First-principles data

compound, space group, method, result
Ca3Ag4Zn2, "C2/m, No. 12", DFT-r2SCAN, average volume per atom 22.7 A^3/atom
Mg4Ir2In5, "P2/m, No. 10", DFT-r2SCAN, R at λ = 450 nm 65 %; R at λ = 550 nm 71 %; R at λ = 633 nm 72 %; R at λ = 650 nm 72 %
C20H36Sn2, "P-1, No. 2", r2SCAN+rVV10, elastic constant C24 -0.3 GPa; elastic constant C25 -1.8 GPa; elastic constant C26 2.0 GPa; elastic constant C34 0.8 GPa; elastic constant C35 0.8 GPa; elastic constant C36 0.2 GPa
EuPt4Hg, "F-43m, No. 216", DFT-r2SCAN, magnitude of the Eu spin magnetic moment with spin-orbit coupling 6.56 μ_B
ZrPd7Sn2, I4/mmm, DFT-r2SCAN, N(E_F) with SOC 0.30 per eV per atom
Sc6SiSe2S3, "C2/m, No. 12", DFT-r2SCAN, R at λ = 450 nm 30 %; R at λ = 550 nm 30 %; R at λ = 633 nm 24 %; R at λ = 650 nm 23 %
YbH2P2O7, "C2/c, No. 15", DFT-r2SCAN, computed VBM–CBM gap 0.00 eV
talc-1A (Mg3Si4O10(OH)2), -, r2SCAN+rVV10, hole effective mass m_h* at 7° from [010] 4.2 m0; hole effective mass at 11° from the normal to the bc plane 5.5 m0